Cd2SnSSe2 in P3m1 by HLE17 => average electron effective mass 0.85 mₑ
Li2MgGeS2Se2 in C2 by DFT (LDA) (remark: doubtful) => average electron effective mass 0.28 mₑ
potassium lithium cadmium sulfide KLiCdS2 in P2/c by DFT-PBEsol => average electron effective mass 0.28 mₑ
CaMgSF2 in P4mm by DFT-PBEsol => average electron effective mass 0.41 mₑ
Be2GeSiP4 in I-4 by SG4 => average electron effective mass 0.31 mₑ
GeGaSbSe in P3m1 by r²SCAN+D3(BJ) => average electron effective mass 0.17 mₑ
Ba3SrAu2O4Cl2 in Cm by DFT-PBEsol (remark: doubtful) => average electron effective mass 0.66 mₑ
SrPb4Se2S3 in Immm by DFT (LDA) (remark: doubtful) => average electron effective mass 0.20 mₑ
Cs2NaTaTe4 in I-42m by SCAN => average electron effective mass 0.70 mₑ
lithium silver chloride LiAgCl2 in I-42d by TASK => average electron effective mass 0.55 mₑ
SrP2O6 in P-31m by SCAN+rVV10 => average electron effective mass 0.54 mₑ
Ca3PbGa4O10 in P1 by DFT (r2SCAN) => average electron effective mass 0.43 mₑ
Cd3AsBr2Cl in Pm by TASK => average electron effective mass 0.25 mₑ
chromium gallium vanadium oxide CrGaV2O8 in C2/m by hybrid DFT (HSE06) => average electron effective mass 1.31 mₑ
zinc cadmium telluride Zn2Cd5Te7 in Imm2 by DFT-PBEsol => average electron effective mass 0.06 mₑ
strontium magnesium copper arsenide Sr3Mg2Cu2As4 in P-3m1 by TASK => average electron effective mass 0.68 mₑ